Simulation summary

| crystal | symmetry | system | method | mean atomic volume [Å^3/atom] |
|---|---|---|---|---|
| Ga₂AlN₃ | No. 156 | under 12 GPa | PBEsol | 10.5 |